PET-OMAD-S (machine-learned potential) gives IrBiTe (space group P2<sub>1</sub>3, No. 198) a bulk elastic modulus of 115 GPa.